Simulation summary

[HSE] 4H-SiC (space group P63mc), Ti on Si's site next to interstitial C: binding energy (positive if they attract) (Fermi level at the valence band's top) = 0.92 eV, binding energy (positive if they attract) (Fermi level at mid-gap) = 1.46 eV, binding energy (positive if they attract) (Fermi level at the conduction band's bottom) = 1.74 eV, binding energy (positive if they attract) (between neutral defects) = 1.46 eV
[HSE] c-Si, zinc–vacancy pair (Zn_Si–V_Si): binding energy (positive if they attract) (Fermi level at the valence band's top) = 2.13 eV, binding energy (positive if they attract) (Fermi level at mid-gap) = 2.11 eV, binding energy (positive if they attract) (between neutral defects) = 2.37 eV